Simulation summary

Crystal & Case & Theory & Remark & Transition-state destabilization relative to the clean surface, both energies referenced to the gas (positive = less stable) [eV] \\
\hline
elementary step CH3OH* → CH2OH* + H* on CH2CHCHCH2-covered Ru(0001) with 2.0 preadsorbed CH2CHCHCH2 per nm² & 1.02 nm² of surface per periodic cell & optB88-vdW//rev-vdW-DF2 & the same calculation in rev-vdW-DF2 missed its lab check on clean surfaces' barriers; it binds differently on the clean surface & 0.16 \\